* W (Im-3m), dissolved Sc: PBEsol on r2SCAN geometries (remark: the same calculation in r2SCAN missed its lab check on differences between solutes) equilibrium vacancy-mechanism diffusion activation energy Q, measured from its lowest-energy site 5.15 eV
* Ir (Fm3̄m, cubic), Be dissolved: r²SCAN (remark: this method missed its lab check on differences between solutes) equilibrium vacancy-mechanism diffusion activation energy Q, measured from its lowest-energy site 3.50 eV
* Os (P6₃/mmc, hexagonal), Ta dissolved: RPBE on r2SCAN geometries (remark: the same calculation in r2SCAN missed its lab check on differences between solutes) equilibrium vacancy-mechanism diffusion activation energy Q, measured from its lowest-energy site 5.91 eV
* Re (P6₃/mmc, hexagonal), Mg dissolved: optB86b-vdW on r2SCAN geometries (remark: the same calculation in r2SCAN missed its lab check on differences between solutes) equilibrium vacancy-mechanism diffusion activation energy Q, measured from its lowest-energy site 4.81 eV